In-Zn-O in the amorphous phase (In:Zn at. ratio 1:3), O atom (bonded to 2 In and 2 Zn; 3.66 Å from the defect) at an O vacancy (charge 0; the missing O was bonded to 4 Zn; nearest metals Zn at 1.5 Å, Zn at 1.9 Å, Zn at 2.2 Å, Zn at 2.3 Å and Zn at 3.3 Å); LAK on r2SCAN geometries (remark: such values missed their lab check; a learned potential made the glass; includes a lasting rearrangement of the glass; the sign means little, as η is near 1); quadrupole coupling C_Q of ¹⁷O 2.97 MHz
amorphous multicomponent oxide with In, Ga and Zn cations in a mole ratio of 5:1:6, O atom (bonded to 2 In and 1 Ga; 2.29 Å from the defect) at interstitial H (charge -1; as a hydroxyl; nearest metals In at 2.6 Å, In at 2.7 Å, In at 2.7 Å, Zn at 2.8 Å and Ga at 2.9 Å); LAK on r2SCAN geometries (remark: such values missed their lab check; a learned potential made the glass; metals trap two of the electrons, and in HSE06 such forms are almost never as stable as charge +1; includes a lasting rearrangement of the glass; the sign means little, as η is near 1); quadrupole coupling C_Q of ¹⁷O -4.80 MHz
a-InGaZnO4 model prepared by cooling at 270 K/ps, O atom (bonded to 2 In and 2 Zn; 2.79 Å from the defect) at an O vacancy (charge 0; the missing O was bonded to 1 In, 1 Ga and 2 Zn; nearest metals Ga at 1.5 Å, In at 1.9 Å, Zn at 2.2 Å, Zn at 2.5 Å and In at 3.5 Å); HSE06 on r2SCAN geometries (remark: such values missed their lab check; a learned potential made the glass); quadrupole coupling C_Q of ¹⁷O 2.34 MHz
In-Zn-O in the amorphous phase (In:Zn at. ratio 1:5), O atom (bonded to 1 In and 3 Zn; 3.83 Å from the defect) at interstitial H (charge +1; as a hydroxyl; nearest metals Zn at 2.4 Å, Zn at 2.5 Å, Zn at 2.5 Å, Zn at 2.6 Å and Zn at 2.7 Å); HSE06 on r2SCAN geometries (remark: such values missed their lab check; a learned potential made the glass; includes a lasting rearrangement of the glass); quadrupole coupling C_Q of ¹⁷O 1.50 MHz
In-Ga-O in the amorphous phase (In:Ga at. ratio 1:2), O atom (bonded to 2 In and 1 Ga; to 2 In and 2 Ga without the defect; 1.49 Å from the defect) at an O vacancy (charge +2; the missing O was bonded to 1 In and 2 Ga; nearest metals In at 1.9 Å, Ga at 2.0 Å, Ga at 2.1 Å, In at 3.3 Å and In at 3.4 Å); r²SCAN (remark: such values missed their lab check; a learned potential made the glass; includes a lasting rearrangement of the glass); quadrupole coupling C_Q of ¹⁷O 7.75 MHz; field-gradient asymmetry η 0.11
In-Ga-O in the amorphous phase (In:Ga at. ratio 1:5), O atom (bonded to 1 In and 2 Ga; to 2 In and 2 Ga without the defect; 2.76 Å from the defect) at interstitial H (charge +1; as a hydroxyl; nearest metals Ga at 2.3 Å, Ga at 2.4 Å, Ga at 2.5 Å, In at 3.1 Å and In at 3.2 Å); r²SCAN (remark: such values missed their lab check; a learned potential made the glass; the sign means little, as η is near 1); quadrupole coupling C_Q of ¹⁷O 3.15 MHz; field-gradient asymmetry η 0.94
In-Zn-O in the amorphous phase (In:Zn at. ratio 1:2), O atom (bonded to 1 In and 3 Zn; 2.51 Å from the defect) at an O vacancy (charge 0; the missing O was bonded to 2 In and 3 Zn; nearest metals Zn at 2.0 Å, In at 2.0 Å, Zn at 2.1 Å, In at 2.2 Å and Zn at 2.5 Å); LAK on r2SCAN geometries (remark: such values missed their lab check; a learned potential made the glass; it may ionize in a larger cell); quadrupole coupling C_Q of ¹⁷O -1.57 MHz
amorphous multicomponent oxide with In, Ga and Zn cations in a mole ratio of 1:2:1, O atom (bonded to 3 In and 1 Ga; 3.75 Å from the defect) at interstitial H (charge -1; as a hydroxyl; nearest metals Zn at 2.5 Å, Zn at 2.5 Å, Zn at 2.5 Å, Ga at 3.2 Å and Ga at 3.2 Å); HSE06 on r2SCAN geometries (remark: such values missed their lab check; a learned potential made the glass; metals trap two of the electrons, and in HSE06 such forms are almost never as stable as charge +1; includes a lasting rearrangement of the glass); quadrupole coupling C_Q of ¹⁷O -3.41 MHz
amorphous In-Ga-Zn oxide (In:Ga:Zn = 4:2:3), O atom (bonded to 3 In and 1 Ga; 2.61 Å from the defect) at an O vacancy holding two H (charge +2; as one H on metal and a hydroxyl; the missing O was bonded to 4 In; nearest metals In at 2.1 Å, In at 2.3 Å, In at 2.6 Å, In at 2.6 Å and In at 3.3 Å); r²SCAN (remark: such values missed their lab check; a learned potential made the glass); quadrupole coupling C_Q of ¹⁷O -1.70 MHz; field-gradient asymmetry η 0.24
In-Ga-O in the amorphous phase (In:Ga at. ratio 1:1), O atom (bonded to 3 In and 1 Ga; 2.54 Å from the defect) at interstitial H (charge -1; as a hydroxyl; nearest metals In at 2.6 Å, In at 2.7 Å, Ga at 2.8 Å, In at 2.8 Å and In at 3.0 Å); r²SCAN (remark: such values missed their lab check; a learned potential made the glass; the structure isn't a minimum in HSE06; metals trap two of the electrons, and in HSE06 such forms are almost never as stable as charge +1; includes a lasting rearrangement of the glass); quadrupole coupling C_Q of ¹⁷O -2.21 MHz; field-gradient asymmetry η 0.72
amorphous In2O3, O atom (bonded to 3 In; to 4 In without the defect; 2.84 Å from the defect) at an O vacancy holding one H (charge -1; as H on metal; the missing O was bonded to 3 In; nearest metals In at 1.8 Å, In at 1.9 Å, In at 2.2 Å, In at 3.5 Å and In at 3.5 Å); LAK on r2SCAN geometries (remark: such values missed their lab check; a learned potential made the glass; it may ionize in a larger cell; metals trap two of the electrons, and in HSE06 such forms are almost never as stable as charge +1); quadrupole coupling C_Q of ¹⁷O 4.59 MHz
amorphous multicomponent oxide with In, Ga and Zn cations in a mole ratio of 1:1:2, O atom (bonded to 1 Ga and 2 Zn at 1.81 to 2.00 Å), defect-free, melt-quenched sample 3; r2SCAN with semicore states (remark: such values missed their lab check; a learned potential made the glass); quadrupole coupling C_Q of ¹⁷O 4.16 MHz
amorphous multicomponent oxide with In, Ga and Zn cations in a mole ratio of 1:3:6, O atom (bonded to 2 Ga and 1 Zn; to 2 Ga and 2 Zn without the defect; 2.80 Å from the defect) at an O vacancy (charge 0; the missing O was bonded to 1 Ga and 2 Zn; nearest metals Ga at 1.5 Å, Zn at 1.6 Å, Zn at 2.6 Å, Ga at 2.9 Å and Zn at 3.7 Å); r²SCAN (remark: such values missed their lab check; a learned potential made the glass; includes a lasting rearrangement of the glass); quadrupole coupling C_Q of ¹⁷O 4.20 MHz; field-gradient asymmetry η 0.55
amorphous In-Ga-Zn oxide (In:Ga:Zn = 1:3:2), O atom (bonded to 1 In and 2 Ga; 3.67 Å from the defect) at interstitial H (charge -1; as a hydroxyl; nearest metals Zn at 2.2 Å, Ga at 2.5 Å, Ga at 2.7 Å, In at 2.8 Å and Ga at 3.0 Å); HSE06 on r2SCAN geometries (remark: such values missed their lab check; a learned potential made the glass; it may ionize in a larger cell; metals trap two of the electrons, and in HSE06 such forms are almost never as stable as charge +1; includes a lasting rearrangement of the glass); quadrupole coupling C_Q of ¹⁷O 5.84 MHz
amorphous multicomponent oxide with In, Ga and Zn cations in a mole ratio of 5:1:3, O atom (bonded to 3 In; 2.69 Å from the defect) at an O vacancy (charge +2; the missing O was bonded to 4 In; nearest metals In at 2.1 Å, In at 2.4 Å, In at 2.5 Å, In at 2.6 Å and Zn at 3.7 Å); r²SCAN (remark: such values missed their lab check; a learned potential made the glass); quadrupole coupling C_Q of ¹⁷O 5.04 MHz; field-gradient asymmetry η 0.35
amorphous multicomponent oxide with In, Ga and Zn cations in a mole ratio of 2:1:2, O atom (bonded to 2 Ga and 2 Zn at 1.83 to 2.24 Å), defect-free, melt-quenched sample 3; LAK on r2SCAN geometries (remark: such values missed their lab check; a learned potential made the glass); quadrupole coupling C_Q of ¹⁷O 4.58 MHz
amorphous Ga-Zn oxide (Ga:Zn = 1:1), O atom (bonded to 2 Ga and 1 Zn; 3.02 Å from the defect) at interstitial H (charge +1; as a hydroxyl; nearest metals Ga at 2.4 Å, Ga at 2.6 Å, Zn at 2.6 Å, Zn at 2.6 Å and Zn at 2.6 Å); HSE06 on r2SCAN geometries (remark: such values missed their lab check; a learned potential made the glass; includes a lasting rearrangement of the glass); quadrupole coupling C_Q of ¹⁷O 6.23 MHz
amorphous multicomponent oxide with In, Ga and Zn cations in a mole ratio of 2:1:3, O atom (neighbours Ga at 1.90 Å (which has 5 O), Zn at 2.09 Å (5 O), In at 2.10 Å (5 O), Zn at 2.12 Å (4 O); 3.79 Å from the defect) at interstitial H (charge -1; as H on metal; nearest metals Zn at 1.6 Å, Zn at 1.9 Å, Zn at 2.8 Å, Zn at 3.0 Å and In at 3.1 Å); LAK on r2SCAN geometries (remark: such values missed their lab check; a learned potential made the glass; the structure isn't a minimum in HSE06; usually not the lowest form at this charge); quadrupole coupling C_Q of ¹⁷O 2.21 MHz; field-gradient asymmetry η 0.27
amorphous multicomponent oxide with In, Ga and Zn cations in a mole ratio of 2:3:1, O atom (bonded to 1 In and 2 Ga; 2.98 Å from the defect) at an O vacancy holding one H (charge +1; as H on metal; the missing O was bonded to 1 In and 2 Ga; nearest metals Ga at 1.7 Å, In at 2.0 Å, Ga at 2.8 Å, Ga at 2.9 Å and Ga at 3.3 Å); LAK on r2SCAN geometries (remark: such values missed their lab check; a learned potential made the glass); quadrupole coupling C_Q of ¹⁷O -2.81 MHz
amorphous multicomponent oxide with In, Ga and Zn cations in a mole ratio of 3:1:2, O atom (of a hydroxyl; neighbours Ga at 1.94 Å (which has 5 O), In at 2.26 Å (7 O); H at 0.975 Å; 0.97 Å from the defect) at interstitial H (charge -1; as a hydroxyl; nearest metals Ga at 2.4 Å, In at 2.6 Å, Zn at 2.7 Å, In at 2.7 Å and In at 2.9 Å); HSE06 on r2SCAN geometries (remark: such values missed their lab check; a learned potential made the glass; metals trap two of the electrons, and in HSE06 such forms are almost never as stable as charge +1; includes a lasting rearrangement of the glass); quadrupole coupling C_Q of ¹⁷O -6.48 MHz; field-gradient asymmetry η 0.88
amorphous multicomponent oxide with In, Ga and Zn cations in a mole ratio of 1:1:4, O atom (bonded to 1 Ga and 2 Zn; 2.65 Å from the defect) at interstitial H (charge -1; as a hydroxyl; nearest metals Zn at 2.4 Å, Zn at 2.5 Å, Ga at 2.5 Å, Ga at 2.8 Å and In at 3.2 Å); HSE06 on r2SCAN geometries (remark: such values missed their lab check; a learned potential made the glass; it may ionize in a larger cell; metals trap two of the electrons, and in HSE06 such forms are almost never as stable as charge +1; includes a lasting rearrangement of the glass); quadrupole coupling C_Q of ¹⁷O -3.96 MHz
amorphous multicomponent oxide with In, Ga and Zn cations in a mole ratio of 2:1:1, O atom (bonded to 1 In, 1 Ga and 1 Zn at 1.90 to 2.07 Å), defect-free, melt-quenched sample 4; HSE06 on r2SCAN geometries (remark: such values missed their lab check; a learned potential made the glass); quadrupole coupling C_Q of ¹⁷O 6.24 MHz
amorphous In-Ga-Zn oxide (In:Ga:Zn = 4:1:1), O atom (bonded to 2 In and 1 Ga; 2.40 Å from the defect) at an O vacancy holding two H (charge +2; as one H on metal and a hydroxyl; the missing O was bonded to 2 In, 1 Ga and 1 Zn; nearest metals In at 1.6 Å, Ga at 2.4 Å, In at 2.5 Å, Zn at 2.8 Å and In at 3.7 Å); HSE06 on r2SCAN geometries (remark: such values missed their lab check; a learned potential made the glass); quadrupole coupling C_Q of ¹⁷O 6.39 MHz
In-Ga-O in the amorphous phase (In:Ga at. ratio 3:1), O atom (bonded to 2 In and 1 Ga at 1.78 to 2.08 Å), defect-free, melt-quenched sample 4; LAK on r2SCAN geometries (remark: such values missed their lab check; a learned potential made the glass); quadrupole coupling C_Q of ¹⁷O 5.38 MHz
In-Zn-O in the amorphous phase (In:Zn at. ratio 5:1), O atom (bonded to 4 In at 2.09 to 2.40 Å) (the lower in coupling of 2 such), defect-free, melt-quenched sample 2; r²SCAN (remark: such values missed their lab check; a learned potential made the glass; the sign means little, as η is near 1); quadrupole coupling C_Q of ¹⁷O 2.71 MHz; field-gradient asymmetry η 0.98
In-Zn-O in the amorphous phase (In:Zn at. ratio 1:1), O atom (bonded to 2 In and 1 Zn; 3.97 Å from the defect) at an O vacancy holding one H (charge +1; as H on metal; the missing O was bonded to 1 In and 3 Zn; nearest metals Zn at 1.7 Å, In at 2.2 Å, Zn at 2.4 Å, Zn at 2.5 Å and In at 3.3 Å); LAK on r2SCAN geometries (remark: such values missed their lab check; a learned potential made the glass; the sign means little, as η is near 1); quadrupole coupling C_Q of ¹⁷O -3.39 MHz
amorphous Ga2O3, O atom (bonded to 4 Ga at 1.85 to 2.06 Å), defect-free, melt-quenched sample 3; LAK on r2SCAN geometries (remark: such values missed their lab check; a learned potential made the glass); quadrupole coupling C_Q of ¹⁷O 3.05 MHz
amorphous Ga-Zn oxide (Ga:Zn = 2:1), O atom (bonded to 3 Ga; 3.96 Å from the defect) at an O vacancy holding one H (charge +1; as H on metal; the missing O was bonded to 3 Ga; nearest metals Ga at 1.8 Å, Ga at 2.0 Å, Ga at 2.3 Å, Zn at 3.2 Å and Ga at 3.3 Å); HSE06 on r2SCAN geometries (remark: such values missed their lab check; a learned potential made the glass); quadrupole coupling C_Q of ¹⁷O 6.12 MHz
amorphous In-Ga-Zn oxide (In:Ga:Zn = 2:2:1), O atom (bonded to 1 In and 2 Ga at 1.85 to 2.11 Å) (the higher in coupling of 2 such), defect-free, quenched sample 5; r2SCAN with semicore states (remark: such values missed their lab check; a learned potential made the glass); quadrupole coupling C_Q of ¹⁷O 6.09 MHz